compound  symmetry  method  remark  highest optical phonon frequency at Γ [cm⁻¹]
γ-MoC  P-6m2  PBEsol  without LO-TO splitting  609